Ga2RhV (space group Pmmn)
functional: r²SCAN
maximum local magnetic moment: 1.14 μB
saturation magnetization: 0.00 T
magnitude of the spin polarisation of the Fermi-level density of states: 0.00 %
energy of the lowest non-ferromagnetic order relative to the ferromagnetic state: -13.9 meV per magnetic atom

AuGaTe2 (space group Pmc21)
functional: HSE06
net magnetization: 0.00 μB/atom

V4AlLiO8 (space group I-4)
functional: r²SCAN+U
bulk modulus: 167 GPa

β′-As2Te3(001) (space group P2_1/m)
functional: r²SCAN+D4
VBM depth below vacuum: 4.96 eV

MgSi4C4O (space group P3m1)
functional: r²SCAN+rVV10
shear modulus G: 180 GPa
Young's modulus E: 421 GPa

vaterite LuBO3 (space group C2/c), interstitial Li
functional: r²SCAN, against HSE06's band edges
donor transition level below the conduction band minimum: 0.89 eV
acceptor ionization energy: 6.68 eV
deepest defect energy level (above the VBM or below the CBM, whichever is closer): 0.89 eV

MnMgCu9TlSb4S13 (space group C2)
functional: HSE06
calculated lowest direct bandgap: 1.83 eV
theoretical density: 4.80 g/cm³
signed distance to the hull of all other phases (positive above): 22 meV/atom

La2SnO (space group I-42d)
functional: r²SCAN
shear modulus G: 19 GPa
Young's modulus E: 51 GPa

hexagonal Laves phase Ru2Y(10-13)
functional: r²SCAN
γ_surf: 2.01 J/m^2

Ta3La3N8 (space group P2_1/c)
functional: r²SCAN
mean atomic volume: 14.1 A^3/atom

GaAs3O9(011) (space group P2_1/c)
functional: r²SCAN
γ_surf: 0.59 J/m^2

HfNa2GeO5 (space group P2_12_12_1)
functional: r²SCAN
r2SCAN-calculated ε_inf: 3.24

GaSi3C3N (space group Amm2)
functional: G0W0 with spin-orbit coupling
calculated energy gap: 2.65 eV

Al3Na (space group Cmcm)
functional: r²SCAN
formation energy from the elements: 0.07 eV per atom

Al2CS(100) (space group Pm)
functional: r²SCAN
γ_surf: 0.96 J/m^2

Ac3Ni4Rh2B6C3 (space group I4/mmm)
functional: r²SCAN
mean atomic volume: 12.7 A^3/atom

Ba3BN3 (space group P4/mmm)
functional: r²SCAN
theoretical density: 5.23 g/cm³
signed distance to the hull of all other phases (positive above): 0 meV/atom
cohesive energy E_c: 4.81 eV per atom

Mg3Sc2GeS4 (space group Cm), (010) surface
functional: r²SCAN
γ_surf: 0.53 J/m^2

IrScTe4 (space group P2/m)
functional: r²SCAN+D4
formation energy from the elements: -0.62 eV per atom

Hf3N4(001) (space group Pnma)
functional: r²SCAN
γ_surf: 1.46 J/m^2

CsHf24Sb20Te8 (space group P-6m2)
functional: r²SCAN
mean atomic volume: 29.4 A^3/atom

NaBaGeTaO6 (space group F-43m)
functional: HSE06
calculated lowest direct bandgap: 5.30 eV
theoretical density: 7.14 g/cm³
signed distance to the hull of all other phases (positive above): 101 meV/atom

Cu2BaO4 (space group Pnma)
functional: PBEsol
bulk modulus: 58 GPa

Ta2Os4IrGeB2 (space group P4/mbm), (311) surface
functional: r²SCAN
WF: 4.86 eV